Simulation summary

[r2SCAN+rVV10 with HSE06 band edges] WS2 on Sb2Te3 (remark: this method failed a lab check: barrier for holes): hole barrier from the lower sheet into the upper = 0.650 eV
[r2SCAN+rVV10 with HSE06 band edges] hexagonal indium nitride (101̄0) with an antifluorite diiridium phosphide (111) overlayer (remark: this method failed a lab check: a barrier's change between two metals on one substrate): electron barrier = -0.51 eV, hole barrier = 1.20 eV